DFT results

Q: What does r2SCAN on r2SCAN+rVV10 geometries give for a surface Ru atom (bonded to O and 9 Ru, and to C of the adsorbate; 1.0 Å below the adsorbate-free surface's top heavy atom) beside intact adsorbed AlMe3 on Ru(0001) slab with an ordered (2×2) overlayer of O adatoms in threefold hcp positions (¼ monolayer) (areal coverage of 0.99 per square nanometer) (remark: partly dissociated, with a bond stretched by over 18%; at best metastable, as a reacted form is lower)?
A: The Q_Bader of Ru (ground state) is 0.18 e and the Bader charge on Ru in the core-hole state, including the charge of the hole is -0.12 e.

Task: estimate the r2SCAN on r2SCAN+rVV10 geometries result for a surface Ru atom (bonded to 6 Al and 4 Ru, and to Cl of the adsorbate; level with the adsorbate-free surface's top heavy atom; one of 2 alike) beside reacted HfCl4 (split into Cl3Hf (on Al and Ru) and Cl (on Al and Ru)) on clean RuAl(110) slab (areal coverage of 1.00 per square nanometer) (remark: other products may be lower).
Answer: Q_Bader of Ru (ground state) -1.55 e and Bader charge on Ru in the core-hole state, including the charge of the hole -1.42 e